Hf2Pt2GaBi (I-42d, No. 122), (110)-oriented surface, thickness t = 6.7 Å / DFT-r2SCAN / mean nearest-neighbour distance: 2.632 angstrom / geometric slab thickness excluding atomic radii: 5.204 angstrom / minimum distance between any two atoms: 2.551 angstrom
Ba2ZnAl2 (Immm), (010) surface, 10.3 Å film / DFT-PBEsol / mean nearest-neighbour distance: 2.902 angstrom / geometric slab thickness excluding atomic radii: 9.151 angstrom / minimum distance between any two atoms: 2.533 angstrom
La2AsSb, (110)-oriented slab, around 9 Å thick, {100} surface in the parent cubic setting, substitutional Sc on the outermost La sites / DFT-PBEsol / mean nearest-neighbour distance: 2.887 angstrom / thickness between the outermost atoms: 6.294 angstrom / substituent–host nearest-neighbor distance in the film: 2.649 angstrom
Lu2Te3 (Fddd), (001) surface, 6.3 Å film / DFT-HSE06 / mean nearest-neighbour distance: 2.930 angstrom / geometric slab thickness excluding atomic radii: 4.341 angstrom / minimum distance between any two atoms: 2.891 angstrom
BaCaZnAs2 (Cmc2_1, No. 36), (110)-oriented surface, thickness t = 8.4 Å / DFT-HSE06 / mean nearest-neighbour distance: 2.669 angstrom / geometric slab thickness excluding atomic radii: 7.877 angstrom / minimum distance between any two atoms: 2.384 angstrom
NaAcPo2 (R-3m, No. 166), (11-20)-oriented surface, thickness t = 12.0 Å / DFT-HSE06 / mean nearest-neighbour distance: 3.289 angstrom / geometric slab thickness excluding atomic radii: 9.898 angstrom / minimum distance between any two atoms: 3.203 angstrom
Zr3N4 (R-3m, No. 166), (11-20)-oriented surface, thickness t = 8.5 Å / DFT-HSE06 / mean nearest-neighbour distance: 2.059 angstrom / geometric slab thickness excluding atomic radii: 7.328 angstrom / minimum distance between any two atoms: 1.950 angstrom
LiTaCoAl (F-43m, No. 216), (110)-oriented surface, thickness t = 16.6 Å / DFT-r2SCAN / mean nearest-neighbour distance: 2.503 angstrom / geometric slab thickness excluding atomic radii: 17.32 angstrom / minimum distance between any two atoms: 2.373 angstrom
Mg8SiSn3, (111)-oriented slab, t ≈ 12 Å, outermost Mg atoms replaced with Hg / DFT-PBEsol / mean nearest-neighbour distance: 2.748 angstrom / thickness between the outermost atoms: 8.543 angstrom / substituent–host nearest-neighbor distance in the film: 2.575 angstrom
Ta5Mo4Ni (P4/mmm, No. 123), (110)-oriented surface, thickness t = 9.0 Å / DFT-r2SCAN / mean nearest-neighbour distance: 2.662 angstrom / geometric slab thickness excluding atomic radii: 6.816 angstrom / minimum distance between any two atoms: 2.516 angstrom
BaPd2Ga (P6_3/mmc, No. 194), (11-20)-oriented surface, thickness t = 8.8 Å / DFT-r2SCAN / mean nearest-neighbour distance: 2.715 angstrom / geometric slab thickness excluding atomic radii: 7.227 angstrom / minimum distance between any two atoms: 2.525 angstrom
Mg3Pd (P63/mmc), (11-20) surface, 9.2 Å film / DFT-r2SCAN / mean nearest-neighbour distance: 2.659 angstrom / geometric slab thickness excluding atomic radii: 7.184 angstrom / minimum distance between any two atoms: 2.534 angstrom
RhAuIn4 (P4/mmm, No. 123), (101)-oriented surface, thickness t = 11.1 Å / DFT-r2SCAN / mean nearest-neighbour distance: 2.728 angstrom / geometric slab thickness excluding atomic radii: 9.159 angstrom / minimum distance between any two atoms: 2.684 angstrom
Pt5Pd3 (P4/mmm), (110) surface, 5.9 Å film / DFT-r2SCAN / mean nearest-neighbour distance: 2.717 angstrom / geometric slab thickness excluding atomic radii: 4.097 angstrom / minimum distance between any two atoms: 2.684 angstrom
BaYb2NiO5 (Immm, No. 71), (100)-oriented surface, thickness t = 7.4 Å / DFT-PBEsol / mean nearest-neighbour distance: 2.128 angstrom / geometric slab thickness excluding atomic radii: 6.122 angstrom / minimum distance between any two atoms: 1.866 angstrom
Fe3Co3Pt2Ni2 (P4mm, No. 99), (110)-oriented surface, thickness t = 5.9 Å / DFT-PBEsol / mean nearest-neighbour distance: 2.417 angstrom / geometric slab thickness excluding atomic radii: 4.121 angstrom / minimum distance between any two atoms: 2.331 angstrom
LaSeO3F (P2_1/m, No. 11), (001)-oriented surface, thickness t = 20.1 Å / DFT-HSE06 / mean nearest-neighbour distance: 1.903 angstrom / geometric slab thickness excluding atomic radii: 19.09 angstrom / minimum distance between any two atoms: 1.668 angstrom
UAu2 (P6/mmm, No. 191), (10-10)-oriented surface, thickness t = 8.3 Å / DFT-PBEsol (remark: not the ground state) / mean nearest-neighbour distance: 2.824 angstrom / geometric slab thickness excluding atomic radii: 6.935 angstrom / minimum distance between any two atoms: 2.746 angstrom
TiCu2Al (P63/mmc), (10-10) surface, 3.5 Å film / DFT-r2SCAN / mean nearest-neighbour distance: 2.452 angstrom / geometric slab thickness excluding atomic radii: 2.896 angstrom / minimum distance between any two atoms: 2.402 angstrom
Ba3Ca (P4/mmm), (110) surface, 13.5 Å film / DFT-r2SCAN / mean nearest-neighbour distance: 4.083 angstrom / geometric slab thickness excluding atomic radii: 10.73 angstrom / minimum distance between any two atoms: 3.990 angstrom
BiInS3 (Pnma), (001) surface, 19.5 Å film / DFT-HSE06 / mean nearest-neighbour distance: 2.565 angstrom / geometric slab thickness excluding atomic radii: 18.75 angstrom / minimum distance between any two atoms: 2.519 angstrom
TiNbGe2Si2 (C2, No. 5), (100)-oriented surface, thickness t = 4.3 Å / DFT-r2SCAN / mean nearest-neighbour distance: 2.515 angstrom / geometric slab thickness excluding atomic radii: 2.484 angstrom / minimum distance between any two atoms: 2.442 angstrom
Au2Al (Cmc2_1, No. 36), (010)-oriented surface, thickness t = 17.7 Å / DFT-r2SCAN / mean nearest-neighbour distance: 2.617 angstrom / geometric slab thickness excluding atomic radii: 15.77 angstrom / minimum distance between any two atoms: 2.541 angstrom
La6Ru2Zn (C2/m, No. 12), (010)-oriented surface, thickness t = 5.2 Å / DFT-r2SCAN / mean nearest-neighbour distance: 2.683 angstrom / geometric slab thickness excluding atomic radii: 3.591 angstrom / minimum distance between any two atoms: 2.576 angstrom